Calculated properties

formula  space group  case  theory  remark  result
Ba4Zr3O10  I4/mmm, No. 139  K on the Ba site, Wyck. 4e, frac. coords [0, 0, 0.3]  r2SCAN with HSE06 band edges  -  transition level above valence band (0/-1) 0.72 eV; transition level below conduction band (0/-1) 3.96 eV
Ag3TaS4  P-43m  Ta on Ag's site  DD-RSH-CAM  -  transition level above valence band (+2/+1) 0.35 eV; transition level below conduction band (+2/+1) 3.38 eV; transition level above valence band (+1/0) 1.41 eV; transition level below conduction band (+1/0) 2.31 eV; transition level above valence band (0/-1) 3.29 eV; transition level below conduction band (0/-1) 0.43 eV
(001) ordered MgSe0.2S0.8 surface  I4/mmm, No. 139  MgS termination above MgS, MgS and MgS, from the bulk band edges  r2SCAN  -  electron affinity 2.20 eV
(110) TiFeCoGa surface  F-43m, No. 216  TiFeCoGa termination above TiFeCoGa  r2SCAN  -  outer atoms move out from slab middle (Ti) -0.01 Å; outer atoms move out from slab middle (Fe) -0.11 Å; outer atoms move out from slab middle (Co) -0.12 Å; outer atoms move out from slab middle (Ga) 0.14 Å
X2 phase Y2SiO5  -  F on the O site, 8f site at (0.09, 0.5, 0.14), most favorable growth conditions for the defect  r2SCAN with HSE06 band edges  -  formation energy with Fermi level at valence band top (charge +1) -3.08 eV; formation energy with Fermi level at valence band top (charge 0) 2.54 eV; formation energy with Fermi level at valence band top (charge -1) 6.77 eV
Sn0.75Rh0.25S  Pnma, No. 62  statistically disordered mixed crystal  HSE06  The cell didn't keep the structure that is given, since its atoms moved up to 2.5 Å from their sites, so its values are those of a distorted form  theoretical band gap 0.32 eV
RuNbO4  I41md  neutral Nb vacancy, Nb-rich  r2SCAN  -  defect formation energy 8.36 eV
HfSe2S  P21/m  (10-1) surface, ending in S over 2 Se  r2SCAN+rVV10  -  outer atoms move out from slab middle (S) -0.09 Å
Hf3Cu4Si2  P-62m  dilute Ga solute  r2SCAN  it replaces Si; with a chemical potential of -1.57 eV for the replaced atom  heat of solution from its element -0.94 eV
(100) LaCrS3 surface  Pnma, No. 62  S termination above La  r2SCAN  -  tensile surface stress averaged over directions 0.9 N/m
SrCaNF  R3m, No. 160  Nd on the Ca site  HSE06  4f levels left out  transition level above valence band (+1/0) 2.68 eV; transition level below conduction band (+1/0) 0.17 eV
monoclinic HfO2  P2_1/c, No. 14  interstitial N atom adjacent to an interstitial N atom  HSE06  N_i–N_i(+6) may not be converged  net spin moment (charge +6) 0 μB
NaPO3  P-1, No. 2  interstitial H atom  r2SCAN with HSE06 band edges  -  unpaired electrons (charge +1) 0.00; unpaired electrons (charge 0) 1; unpaired electrons (charge -1) 0.00
AgCuHgGeS4  I-4  (101) surface, ending in half a plane of Hg over S, from the bulk band edges  r2SCAN  -  electron affinity 5.00 eV
Hg0.867Ti0.133Se  F-43m, No. 216  statistically disordered mixed crystal  r2SCAN+rVV10  -  volume 28.7 Å³/atom
(110) LuCu2O4 surface  I4_1/a, No. 88  O termination above 2 Cu and, on the other side, O termination above Lu  r2SCAN  -  mean surface energy 1.64 J/m²; mean tensile surface stress averaged over directions 1.1 N/m